MoAm2Ra3O9 (P-3m1) was studied in r²SCAN, where its average volume per atom equals 16.5 Å³ per atom.
Within r²SCAN, SnGaAuPdBa (P4/nmm) is found to have an average volume per atom of 23.9 Å³ per atom.
Na2BaNb2O7 (Imm2) was studied in r²SCAN, where its average volume per atom equals 13.6 Å³ per atom.
Zn5CuPd6 (Cmmm) was studied in r²SCAN, where its average volume per atom equals 13.8 Å³ per atom.